Simulation summary

crystal & space group & system & theory & remark & overall reaction energy per atom removed [eV] \\
\hline
bulk solid PdCl2 & Pnnm & etch reaction PdCl2(s) + 2 HI(g) → PdI2(g) + 2 HCl(g) & RPBE//r2SCAN+rVV10 & only r2SCAN+rVV10 has a lab check's verdict; another spin state is close in energy & 0.20 \\
GaF3(01-12), fivefold site & - & reaction Ga* + 3 F* + THF(g) → Ga vacancy + GaF3(THF)(g) at a top Ga atom (originally bonded to 5 F), 2.01 nm² supercell & RPBE//r2SCAN+rVV10 & not checked against measurements & 1.40 \\
(110) ZnF2 with one additional ZnF2 unit & - & reaction Zn* + 2 F* + 2 H(Me2amd)(g) → Zn(Me2amd)2(g) + 2 HF(g) (Me2amd = N,N'-dimethylacetamidinate) at the added Zn atom (originally bonded to 5 F), 1.65 nm² supercell & r2SCAN+rVV10 & this method missed its lab check on which materials etch & 2.49 \\
bulk solid CuCl & F-43m & etch reaction CuCl(s) + Htfac(g) → Cu(tfac)(g) + HCl(g) (tfac = trifluoroacetylacetonate) & HSE06-D3(BJ)//r2SCAN+rVV10 & only r2SCAN+rVV10 has a lab check's verdict & 2.80 \\
bulk solid InF3 & R-3c & etch reaction InF3(s) + en(g) → InF3(en)(g) (en = ethylenediamine) & RPBE//r2SCAN+rVV10 & only r2SCAN+rVV10 has a lab check's verdict & 0.39 \\
CuBr(110) & - & reaction Cu* + Br* + NH3(g) → Cu vacancy + CuBr(NH3)(g) at a top Cu atom (originally bonded to 3 Br), 1.78 nm² cell & rev-vdW-DF2//r2SCAN+rVV10 & not checked against measurements; the whole slab distorted, so it may not be the real surface & 0.64 \\
(10-14) CoCl2 with one additional CoCl2 unit & - & reaction Co* + 2 Cl* + 2 Hhfac(g) → Co(hfac)2(g) + 2 HCl(g) at the added Co atom (originally bonded to 4 Cl), 1.49 nm² supercell & RPBE//r2SCAN+rVV10 & r2SCAN+rVV10 missed its lab check on which materials etch; another spin state is close in energy; its electronic state is in doubt & 0.04 \\
Al2O3(0001) (α phase, bare surface) & - & reaction Al* + 3 HCl(g) + 2 THF(g) → Al vacancy holding 3 H + AlCl3(THF)2(g) at a top Al atom (originally bonded to 3 O), 1.37 nm² supercell & ωB97M-V//r2SCAN+rVV10 & not checked against measurements & -3.66 \\
ZrO2(-111) (monoclinic, fluorinated surface, 18.0 F/nm²) & - & reaction Zr* + 4 F* + 2 Htfac(g) → Zr vacancy + ZrF2(tfac)2(g) + 2 HF(g) (tfac = trifluoroacetylacetonate) at a top Zr atom (originally bonded to 6 F; already out on the surface, 6.4 Å from its lattice site), reconstructed surface, 1.33 nm² cell & rev-vdW-DF2//r2SCAN+rVV10 & r2SCAN+rVV10 missed its lab check on which materials etch; the surface has many rebuilt forms, and lower ones may exist; the surface is metastable, as it has a lower form & 1.81 \\
bulk solid LaF3 & P-3c1 & etch reaction LaF3(s) + 3 H2O(g) → La(OH)3(g) + 3 HF(g) & RPBE//r2SCAN+rVV10 & only r2SCAN+rVV10 has a lab check's verdict & 4.61 \\
bulk solid SnF4 & I4/mmm & etch reaction SnF4(s) + NH3(g) → SnF3(NH2)(g) + HF(g) & HSE06-D3(BJ)//r2SCAN+rVV10 & only r2SCAN+rVV10 has a lab check's verdict & 1.97 \\
bulk solid LaCl3 & P63/m & etch reaction LaCl3(s) + 2 CH3OH(g) → LaCl(OCH3)2(g) + 2 HCl(g) & rev-vdW-DF2//r2SCAN+rVV10 & only r2SCAN+rVV10 has a lab check's verdict & 4.04 \\